Crystal  Functional  Remark  Result
amorphous Hf65Y27Sc8 oxide  r2SCAN+rVV10  a learned potential made the glass  mass density 8.075 g cm⁻³; Young's modulus E 138.561 GPa; average cation coordination number 6.471; average bond length d_avg 2.166 Å; formation energy -3.789 eV per atom
amorphous Ge50S35Te15  r2SCAN+rVV10  a learned potential made the glass  mass density 4.33 g cm⁻³
amorphous Ge43Se36Te21  r2SCAN+rVV10  a learned potential made the glass  mass density 4.92 g cm⁻³
Ni0.61Si0.39 glass  r2SCAN meta-GGA  a learned potential made the glass  mass density 6.90 g cm⁻³
Se0.7Ge0.21P0.09 glass  r2SCAN+rVV10  a learned potential made the glass  mass density 3.996 g cm⁻³; Young's modulus E 13.761 GPa; average number of nearest neighbors per atom 2.507; average bond length d_avg 2.357 Å; formation energy -0.122 eV per atom
Ta0.53Si0.21Al0.13Ti0.13O2.2 glass  r2SCAN+rVV10  a learned potential made the glass  mass density 5.634 g cm⁻³; Young's modulus E 91.284 GPa; average cation coordination number 5.055; average bond length d_avg 1.870 Å; formation energy -3.046 eV per atom
aluminum lanthanum hafnium oxynitride glass (Al0.36La0.33Hf0.31O1.084N0.381)  r2SCAN+rVV10  a learned potential made the glass  mass density 6.423 g cm⁻³; Young's modulus E 114.239 GPa; average cation coordination number 5.430; average bond length d_avg 2.194 Å; formation energy -3.002 eV per atom
amorphous Ta35Ti7Te58 oxide  r2SCAN+rVV10  a learned potential made the glass  mass density 6.11 g cm⁻³